{"formula": "clean Ir(111)", "case": "surface Ir atom (bonded to 9 Ir, and to Co of the adsorbate; level with the adsorbate-free surface's top heavy atom; one of 3 alike) beside reacted CoCp(CO)2 (split into C5H5Co (on Ir) and 2 × CO (on Ir)), areal coverage of 0.98 per square nanometer", "xc": "PBEsol ΔSCF on r²SCAN+rVV10 geometries", "remark": "its lab check passed, but had no case like this; other products may be lower", "binding energy Eb of the iridium 4f7/2 level with respect to the Fermi energy after calibration to one experimental line [eV]": 60.48, "Ir 4f7/2 core-level shift with respect to the substrate line [eV]": -0.33}